formula  space group  case  functional  result
NaTi2O3  P-3m1  -  DFT-PBE  lattice parameter a 3.058 angstrom; c 7.806 angstrom; density ρ 4.380 g cm⁻³; nearest-neighbor distance averaged over all atoms 2.150 angstrom; average distance d_avg from Na to the 6 nearest atoms 2.392 angstrom
PtS2  -  nanosheet, bilayer, one layer rotated by 180°, S directly above S  rev-vdW-DF2  interlayer binding energy of the bilayer 0.197 J/m^2